Formula; Case; Theory; Electronic energy of the quartet relative to the doublet [eV]
gaseous CoCp(py)⁻; doublet, anion of: (cyclopentadienyl)(pyridine)cobalt; PBE0-D3(BJ)//ωB97X-D3(BJ); 0.20